With DFT-PBEsol, we obtain for the band of the symmetric C-H stretch of CH3 bonded to C (one mode per cell) at the reacting site after the step O-MoCl4* + BEt3 → O-MoEtCl3* + BEt2Cl (earlier: MoCl5 binds at O-H and loses Cl as HCl) on alpha-cristobalite SiO2 (101) surface carrying 4.9 × 10¹⁴ single silanols/cm² (1.6 nm² supercell) (remark: the product may have lower forms) a mean length of the bonds involved in the stretch of 1.108 Å.